DFT results

Crystal & Symmetry & System & Functional & Remark & Result \\
\hline
tetragonal Hf2N & I4_1/amd & uniaxial [110] strain of +1.6% & DFT (r2SCAN) & - & mean transverse strain -0.511 % \\
monoclinic Hf4Zn2Cd5 & P2/m & - & SevenNet-l3i5 (machine-learned potential) & - & lowest optical phonon at the zone centre (negative if imaginary) 39.75 cm⁻¹ \\
cubic Co2GaGe & Fm-3m & - & PET-OMat-S (machine-learned potential) & - & bulk modulus 156 GPa \\
monoclinic VFePdNi & P2/m & in the unit cell of MnFePdNi & DFT (PBEsol) & - & bulk modulus 185 GPa \\
Bi3TiAl2O9 & P-3m1 & - & DFT (r2SCAN) & - & density 8.608 g/cm³; mean distance to the nearest neighbour 2.034 Å; lattice constant a 5.402 Å; lattice constant c 6.663 Å; mean distance from the Bi site to its 12 nearest neighbours 2.709 Å \\
K2PdCd2Cl8 & C2/m & - & r2SCANh & - & theoretical band gap 3.01 eV \\
triclinic BaSc2Te4O12 & P-1 & uniaxial [100] strain of -2.4% & sX-LDA & - & onset of strong absorption (10 per μm) 4.819 eV; reflectance at 589 nm 10.73 %; refractive index at 589 nm 1.974; extinction coefficient at 589 nm 0.000; refractive index at 193 nm 2.351; extinction coefficient at 193 nm 0.881 \\
monoclinic Ti4N3SO & Cm & (001) plane strained biaxially by -0.8% & PBEsol+DMFT & - & theoretical band gap 0.00 eV \\
triclinic C5H5NSe3 & P-1 & - & DFT (LDA) & doubtful: it includes the strain energy of another functional's geometry & formation energy 0.16 eV per atom \\
monoclinic C6FI2N3O6 & C2 & under 2 GPa & r2SCAN+D4 & - & hole mass (harmonic mean over directions) 4.106 m_e \\
monoclinic Sr3CaHg4O8 & Pm & - & DFT (r2SCAN) & - & mean electron effective mass 0.39 electron masses \\
orthorhombic Si2C3 & Imma & (010) plane strained biaxially by +2.4% & HSE06+D3(BJ) & - & energy relative to the unstrained cell 25.20 meV/atom; mean in-plane stress, positive in tension 15.49 GPa \\